* cubic gallium arsenide, Pt_Ga defect, q = +1, S = 1, approx. Cs point group: HSE06 (remark: the ground state is unsure; sensitive to the k-mesh) total spin-up minus spin-down population of the As atoms 1.08 electrons, total spin-up minus spin-down population of the Ga atoms 0.31 electrons, total spin-up minus spin-down population of the Pt atoms 0.61 electrons